Calculated properties

formula  symmetry  case  method  result
Mo4Ru6CoNi  Cm  -1.5% uniaxial strain along [001]  PBEsol  density of states within about 0.4 eV of the Fermi level 1.024 states/eV per atom; energy relative to the unstrained cell 3.156 meV/atom; uniaxial stress, positive in tension -4.849 GPa
ZnCd2S2Te  #156  +0.75% [1-100] uniaxial strain  r²SCAN  energy relative to the unstrained cell 0.189 meV/atom; uniaxial stress, positive in tension 0.358 GPa